Simulation summary

[PBE+D3(BJ)] V2W2S7Se in No. 6, Fe replacing vanadium (next to 6 S), 1 in 4: lattice constant a = 5.461 Å, lattice constant b = 3.155 Å, lattice constant c = 11.91 Å, mean distance from the doped site to its 6 nearest neighbours = 2.306 Å, change in volume per atom = -0.788 %
[PBEsol] Zn4MgO5 in No. 44: lattice constant a = 3.233 Å, lattice constant b = 16.12 Å, lattice constant c = 4.544 Å
[PBE] WHfN2 in No. 187, (11-20)-oriented surface, 4.4 Å film: surface energy = 1.66 J/m²
[HSE06@PBE] Al3Ga2NP4 in No. 8, (010)-oriented surface, 5.6 Å film: calculated smallest direct gap = 1.549 eV
[PBEsol] Mg3Sn in P63/mmc, (0001) surface, 13.0 Å film: surface energy = 0.56 J/m²
[PBE] AlGaInN3 in No. 156, (11-20)-oriented surface, 8.2 Å film: mean distance to the nearest neighbour = 1.927 Å, distance between the film's outermost nuclei = 7.134 Å, shortest distance between two atoms = 1.817 Å
[HSE06] ScLuGeSiO7 in No. 1: calculated band gap = 6.39 eV
[PBE+D3(BJ)] HgCdS2 in No. 31, (100)-oriented surface, 12.7 Å film: calculated band gap = 1.10 eV
[rVV10] In2BrI in No. 38: hole mass (harmonic mean over directions) = 0.311 m_e
[LDA] 4Hb-TaSe2 in No. 194, 2D sheet, 1 layer (remark: doubtful: it includes the strain energy of another functional's geometry): formation energy = -0.70 eV per atom
[PBEsol] Nb2Hf in No. 164, (11-20)-oriented surface, 9.4 Å film: mean distance to the nearest neighbour = 2.734 Å, distance between the film's outermost nuclei = 7.107 Å, shortest distance between two atoms = 2.660 Å
[PBE+D3(BJ)] zinc-blende GaP in F-43m, (110) surface, 15.6 Å film: surface energy = 1.01 J/m²; vs measured: surface energy = 1.5 J/m² (single crystal, (110) face, indentation bend fracture)
[PBEsol] Sn2GeSi in Pmm2, As substituting for Sn (next to 2 Ge and 2 Sn), 12.5% As: lattice constant a = 4.198 Å, lattice constant b = 4.262 Å, lattice constant c = 6.072 Å, mean distance from the doped site to its 4 nearest neighbours = 2.646 Å, change in volume per atom = -1.520 %
[PBE+D3(BJ)] Bi4SSeTe4 in C2/m, sheet, 1 layer: ionization energy = 5.39 eV
[AM05] V2BiLuO8 in No. 82 (remark: doubtful: it includes the strain energy of another functional's geometry): formation energy = -2.51 eV per atom
[revPBE+D3(BJ)] BiSeCl in No. 62, neutral Se vacancy, 24-atom cell: calculated widest gap near the Fermi level = 1.590 eV, calculated gap between filled and empty levels = 1.590 eV
[PBEsol] Al2CaGe2 in No. 164, (10-11)-oriented surface, 9.7 Å film (remark: doubtful): density of states within about 0.2 eV of the Fermi level = 0.075 states/eV per atom
[PBEsol] θ-Al2O3 in C2/m, (100) surface, 5.8 Å film (remark: doubtful: it includes the strain energy of another functional's geometry): surface energy = 0.75 J/m²; vs measured: Al2O3 (phase not stated): mean surface energy = 0.905 J/m² (face)
[r2SCAN] Si2GeS6 in No. 5 (remark: doubtful: it includes the strain energy of another functional's geometry): energy of mixing from SiS2 and GeS2 in the P3221 structure = -0.611 meV/atom
[LDA] Re4Sn4AsS15 in No. 156: density of states within about 0.4 eV of the Fermi level = 0.328 states/eV per atom
[PBE] SnPbSTe in No. 160, neutral Te vacancy, 28-atom cell, from the pure elements (remark: doubtful: it includes the strain energy of another functional's geometry): formation energy = 1.11 eV
[PBEsol] Ti2N2O in Cc, (010) surface, 5.1 Å film: electron affinity = 4.21 eV
[SevenNet-l3i5 (machine-learned potential)] HgCdSSe in No. 156, P replacing Se, 1 in 9: substitution energy = 1.37 eV
[r2SCAN] AlTi3N4 in No. 156, (11-20)-oriented surface, 8.0 Å film (remark: doubtful: the cell isn't fully relaxed): density of states within about 0.2 eV of the Fermi level = 0.259 states/eV per atom
[r2SCAN] YSc4N5 in No. 12, (100)-oriented surface, 9.4 Å film: electron affinity = 2.95 eV
[WC] Co2C in No. 58: density of states within about 0.2 eV of the Fermi level = 0.943 states/eV per atom
[r2SCAN] PtSnS2Se2 in No. 12, 2D sheet, 1 layer: electron affinity = 4.83 eV
[rigid-ion Morse (force field)] Ti2GeO6 in No. 5 (remark: doubtful): bulk modulus = 95 GPa
[PBE] Al4CuRu in No. 97, (100)-oriented surface, 6.0 Å film: density of states within about 0.2 eV of the Fermi level = 0.671 states/eV per atom
[r2SCAN+D3(BJ)] Hf2CSi in No. 26: density of states within about 0.4 eV of the Fermi level = 0.244 states/eV per atom
[PBE] Al2AgNiRu in No. 107, Pt replacing Ag, 1 in 5: density of states within about 0.4 eV of the Fermi level = 0.478 states/eV per atom
[MACE-MPA-0 (machine-learned potential)] Ga5P2As2Sb in No. 160: lowest optical phonon at the zone centre (negative if imaginary) = 39.14 cm⁻¹